DFT results

| compound | functional | surface energy γ [J/m^2] |
|---|---|---|
| perovskite CaNbO3(110) surface | r²SCAN | 1.4 |